[MACE-MPA-0 (machine-learned potential)] GeSc₂Se₂Te₂ (I4̄m2): average volume per atom = 27 Å³ per atom
[PBEsol] BeGeSb₂ (R3m): average volume per atom = 25 Å³ per atom